DFT results

We ran DFT (LDA) on Ru2PtPd in P4/mmm and found that its atomic volume is 13.8 Å3/atom.
We ran DFT-PBEsol on trigonal HfZrPtS6 in No. 156 (remark: doubtful: it includes the strain energy of another functional's geometry) and found that its formation energy is -1.21 eV/atom.
We ran DFT-r2SCAN on wurtzite BAs in P63mc (at 12 GPa) and found that its lowest zone-center optical phonon frequency (negative if imaginary) is 136.4 cm⁻¹, its average κ_L at room temperature is 1187 W/mK, its lattice thermal conductivity κ_⊥ (normal to c) at room temperature is 1265 W/mK, its c-axis lattice thermal conductivity at room temperature is 1030 W/mK and its Tr(κ_L)/3 at room temperature with zero isotopic mass variance is 1366 W/mK. Experiment gives BAs (F-43m) at ambient pressure a thermal conductivity of 1000 W/(m K). Experiment gives BAs (zincblende, F-43m) at ambient pressure a thermal conductivity of 1180 W/(m K) (single crystal, 298 K, isotopically pure 11B, highest of many spots, time-domain thermoreflectance).
When hexagonal ZrPd2Ga in No. 194 is calculated with DFT-r2SCAN, the room-temperature resistivity is 27.9 μΩ cm.
When tetragonal K3In2Br5 in No. 139 ([110]–[001] shear strain: +1.12%) is calculated with DFT-PBEsol, the energy difference ΔE with respect to the unstrained lattice is 0.050 meV atom⁻¹ and the stress in shear is 0.041 GPa.
We ran r2SCAN-L on Bi2Te3-type indium(III) telluride (under uniaxial strain of +2.4% in the [0001] direction) and found that its DOS within ~0.2 eV of E_F is 0.297 states/eV per atom.
We ran DFT-HSE06 on SnSi4Ge2C in Pm (+2% biaxial strain in the (001) plane, other dimensions held) and found that its lowest zone-center optical phonon frequency (negative if imaginary) is 62.03 cm⁻¹.
When cubic VRuIrGa in No. 216 (pressure: 1.5 GPa) is calculated with DFT-HSE06, the magnetization M is 0.25 μB/atom.
When tetragonal VTiRh6 in No. 123 is calculated with DFT-PBEsol, the DOS within ~0.2 eV of E_F is 0.665 states/eV per atom, the VRH shear modulus G is 164.2 GPa, the polycrystalline Young's modulus (Hill) is 410.6 GPa, the c11 is 519.8 GPa, the c12 is 104.6 GPa and the c13 is 197.9 GPa.
We ran DFT-HSE06 on monoclinic CdHg2In3Sb3O3 in No. 8 and found that its theoretical E_g^dir is 0.792 eV.
When cubic MgNiCuZn in No. 216 (pressure: 7.5 GPa) is calculated with DFT-PBEsol, the atomic volume is 12.2 Å3/atom.
We ran DFT-r2SCAN on orthorhombic ZrNb2Pd3Zn6 in No. 44 and found that its crystallographic density D_x is 8.880 g/cc, its average nearest-neighbour interatomic distance is 2.686 angstrom, its lattice parameter a is 4.439 angstrom, its b-axis length is 13.31 angstrom, its c-axis length is 6.257 angstrom and its average Nb-site bond length (8 nearest neighbors) is 2.688 angstrom.
We ran DFT-PBEsol on tetragonal LuB2C2 in No. 140 and found that its c33 is 232.6 GPa, its c44 is 78.81 GPa, its Poisson's ratio (Voigt–Reuss–Hill average) is 0.241, its polycrystalline longitudinal elastic wave velocity v_l is 6.742 km s⁻¹, its isotropic aggregate V_S is 3.936 km s⁻¹ and its elastic-constant Debye temperature T_D is 613.5 K.
We ran DFT-r2SCAN on tetragonal YFe2SiP in No. 107 (remark: without LO-TO splitting) and found that its maximum zone-center phonon frequency (no LO-TO splitting) is 433 cm⁻¹.
When monoclinic ordered PbCdSe1.5Te0.5 in No. 6 is calculated with DFT-HSE06, the theoretical E_gap is 1.27 eV.
We ran DFT-r2SCAN on trigonal ordered Ga0.5Al0.5As in No. 156 (under biaxial strain of +0.5% in the (0001) plane) and found that its energy difference ΔE with respect to the unstrained lattice is 0.581 meV atom⁻¹ and its average in-plane stress (tensile positive) is 0.864 GPa.
We ran GFN1-xTB (tight binding) on Pd7Cd in Fm-3m (remark: without LO-TO splitting) and found that its maximum zone-center phonon frequency (no LO-TO splitting) is 190 cm⁻¹.
When KNaYScS4 in P2/m is calculated with DFT-r2SCAN, the average S-site bond length (6 nearest neighbors) is 2.874 angstrom.
When trigonal AlGeO3 in No. 162 (pressure: 10 GPa) is calculated with DD-r2SCANH, the theoretical E_g^dir is 7.235 eV.
We ran DFT-r2SCAN on monoclinic Cd2CuInSe4 in No. 8 and found that its formation energy is -0.63 eV/atom.
When hexagonal AlIn2P3 in No. 182 is calculated with DFT (LDA) (remark: doubtful: the cell and its end members may not have kept one structure), the formation energy referenced to the P63/mmc phases of AlP and InP is 66.40 meV atom⁻¹.
We ran DFT-PBEsol on cubic TiS2 in Fd-3m (-2.25% biaxial strain in the (110) plane, other dimensions held) and found that its energy difference ΔE with respect to the unstrained lattice is 8.015 meV atom⁻¹ and its average in-plane stress (tensile positive) is -3.265 GPa.
We ran r2SCAN+SOC on hexagonal NbPtCu in No. 187 and found that its atomic volume is 14.8 Å3/atom.
We ran rev-vdW-DF2 on tetragonal CaPdAuAg in No. 119 (remark: doubtful: it includes the strain energy of another functional's geometry) and found that its formation energy is -0.49 eV/atom.